{"formula": "ZrWMo", "sg": "Imma", "xc": "DFT (PBEsol)", "G [GPa]": 75, "tensile modulus [GPa]": 201}
{"formula": "Sn4Nb6Hf4MgC8", "sg": "P2/m", "xc": "r2SCAN meta-GGA", "G [GPa]": 78, "tensile modulus [GPa]": 197}
{"formula": "Sr2CoWO6", "sg": "P21/c", "xc": "r2SCAN+U", "G [GPa]": 65, "tensile modulus [GPa]": 170}
{"formula": "ZrTiN2 (zirconium titanium nitride)", "sg": "Fd-3m", "xc": "r2SCAN meta-GGA", "G [GPa]": 168, "tensile modulus [GPa]": 418}